DFT results

PET-OMat-S (machine-learned potential) run on monoclinic In2Al6AsPSb6 (Cm, No. 8), -4.5% biaxial strain in the (001) plane finished: strain energy Es = 41.76 meV atom⁻¹, mean in-plane stress (negative in compression) = -5.125 GPa
PET-OMat-S (machine-learned potential) run on tetragonal Co2Pd2Pt (I4mm, No. 107) (remark: without LO-TO splitting) finished: ω_max(Γ) = 233 cm⁻¹
DFT (PBEsol) run on monoclinic Rh6PdCu (C2/m, No. 12), C2/m order with 83% unlike pairs finished: average volume per atom = 13.4 Å³ per atom
HISS run on CH7N7O4 (Pc) finished: electron effective mass m* = 5.88 m_0
HSE06+D3 run on monoclinic C5H5Cl3Hf (P21/m, No. 11), at 1.5 GPa finished: computed Eg = 4.87 eV
HSE06 hybrid DFT run on orthorhombic Au2InBi (Pmmm, No. 47) finished: ΔHf = -0.03 eV/atom
evGW0@PBEsol run on rhombohedral Rh4P4Se3S (R3, No. 146) finished: computed Eg = 1.85 eV
HSE06 hybrid DFT run on trigonal Tl2LiMnH6 (P-3m1, No. 164) finished: largest atomic spin magnetic moment = 1.741 μ_B
r2SCAN meta-GGA run on monoclinic La8Cu2Ag (C2/m, No. 12), -0.8% biaxial strain in the (010) plane finished: longest La bond length in the first coordination shell = 3.832 Å, εzz (z normal to the (010) plane) = 0.735 %
DFT (PBEsol) run on tetragonal ScVIr6 (P4/mmm, No. 123), +0.75% shear strain between [100] and [001] finished: D(E) averaged from about 0.2 eV below to about 0.2 eV above EF = 0.756 states/eV per atom, strain energy Es = 0.602 meV atom⁻¹, shear stress τ = 1.813 GPa
r2SCAN meta-GGA run on Sc8AsP5S2 (Immm) finished: lattice constant a = 7.513 Å, cell length b = 7.513 Å, unit-cell edge length c = 10.62 Å, density = 3.623 g/cc, mean nearest-neighbour (NN) spacing = 2.643 Å
HSE06 hybrid DFT run on tetragonal RuFe3Cd4 (P4/mmm, No. 123) (remark: doubtful: the cell isn't fully relaxed) finished: computed Eg = 0.00 eV
HSE06 hybrid DFT run on hexagonal Ti3GaN2 (P63/mmc, No. 194), at 2.5 GPa finished: D(E) averaged from about 0.4 eV below to about 0.4 eV above EF = 0.378 states/eV per atom
DFT-LDA run on Cr2FeGaN (P4/mmm), +2.4% biaxial strain in the (001) plane, other dimensions held finished: magnetic moment per atom = 0.29 Bohr magnetons per atom
PET-MAD-S 1.6 (machine-learned potential) run on orthorhombic Sn4CSi3 (Amm2, No. 38), +1% biaxial strain in the (001) plane finished: strain energy Es = 1.434 meV atom⁻¹, mean in-plane stress (negative in compression) = 0.939 GPa
PET-OMat-S (machine-learned potential) run on hexagonal MoRuCo (P63/mmc, No. 194) finished: frequency of the lowest Γ-point optical mode (negative values denote imaginary frequencies) = 142.5 cm⁻¹
PET-OMat-S (machine-learned potential) run on cubic Au2Ge (Fm-3m, No. 225), on the lattice of Au2Si finished: bulk modulus K = 148 GPa
OFR2 run on LaHgGa (P63/mmc) finished: D(E) averaged from about 0.2 eV below to about 0.2 eV above EF = 0.695 states/eV per atom
r2SCAN meta-GGA run on rhombohedral Ti3Nb2V2N7 (R3m, No. 160), +0.75% biaxial strain in the (0001) plane finished: εzz (z normal to the (0001) plane) = -0.721 %
DFT (PBEsol) run on orthorhombic CsO2Cl (Cmcm, No. 63), +3% biaxial strain in the (100) plane finished: average volume per atom = 23.4 Å³ per atom
DFT (PBEsol) run on trigonal Sc2TiN3 (P-3m1, No. 164) finished: average volume per atom = 10.4 Å³ per atom
mBEEF run on triclinic MnC18N5H16O4 (P-1, No. 2), +3% uniaxial strain along [001] finished: largest atomic spin magnetic moment = 3.671 μ_B
DFT (PBEsol) run on Ba2ScTaO6 (Pmm2) (remark: doubtful) finished: frequency of the lowest Γ-point optical mode (negative values denote imaginary frequencies) = -41.64 cm⁻¹, average high-frequency dielectric constant = 5.138, n∞ (orientational average) = 2.267
r2SCAN meta-GGA run on C40 titanium disilicide, +1.5% uniaxial strain along [1-100], other dimensions held finished: D(E) averaged from about 0.2 eV below to about 0.2 eV above EF = 0.375 states/eV per atom, strain energy Es = 3.207 meV atom⁻¹, uniaxial stress (tension positive) = 4.732 GPa